Computed values

We ran PBEsol on HSE06 geometries on Pt_Ga in gallium phosphide (GaP) (charge -2, spin 1/2, about Cs symmetry, nucleus: P with 4 Ga at 2.35 to 2.38 Å, 5.87 Å from the atom with the most spin, mean of 4 alike) (remark: the isotropic part lacks core polarization; in a test radical the isotropic part was over 25% off the all-electron value) and found that its isotropic hfcc a(³¹P) is 53.4 MHz and its dipolar ³¹P hyperfine coupling T (A∥ = A_iso + 2T) is 9.08 MHz.